First-principles data

With PBE, we obtain for Al6Ga2PAs7 (Cm) a density of 3.827 g/cm³, a mean distance to the nearest neighbour of 2.457 Å, a lattice constant a of 13.38 Å, a lattice constant b of 4.037 Å, a lattice constant c of 13.98 Å and a β of the conventional cell of 100.0 °.